Computed values

[r²SCAN] La3Pb [Pm-3m]: atomic volume = 32.9 Å³ per atom
[r²SCAN] V3C2 [Cmcm]: atomic volume = 9.7 Å³ per atom
[r²SCAN] K2Cd3F8 [R-3m]: atomic volume = 18.3 Å³ per atom
[r²SCAN] Y2CuAl3 [Cm]: atomic volume = 20.3 Å³ per atom
[r²SCAN] Zr2Al [I4/mcm]: atomic volume = 21.0 Å³ per atom
[r²SCAN] La2Ni4ZnGe3 [P-4m2]: atomic volume = 17.0 Å³ per atom
[r²SCAN] Cu2AlBSe4 [I-4]: atomic volume = 19.2 Å³ per atom
[r²SCAN] ZrNi2Al5 [I4/mmm]: atomic volume = 14.5 Å³ per atom